{"formula": "ScAlO3", "sg": "R32, No. 155", "case": "R3 ordered phase, 43% dissimilar pairs", "xc": "DFT (PBE)", "ΔE relative to the R3c configuration [meV per atom]": 37.12}